{"compound": "AlCuPt2", "space_group": "#123", "method": "OFR2", "density of states within about 0.4 eV of the Fermi level [states/eV per atom]": 0.223}